First-principles data

TiNiGe2Si2 [C2], at 20 GPa; GGA-PBEsol; electronic density of states near the Fermi level (within about 0.2 eV) 0.537 states/eV per atom
B2NP [P-6m2]; rev-vdW-DF2; elastic stiffness constant C44 8.92 GPa; ν_H 0.293
ordered Zn0.5Hg0.5Se0.5Te0.5 [Pmm2], +1.5% biaxial strain in the (001) plane; Stillinger-Weber (force field); strain energy 2.390 meV atom⁻¹; mean biaxial stress (tension positive) 0.899 GPa
Cd3Ga2SnO8 [Cm], +1.2% biaxial strain in the (001) plane; LDA (remark: doubtful); harmonic average of the effective mass of holes over crystal directions 1.841 m_e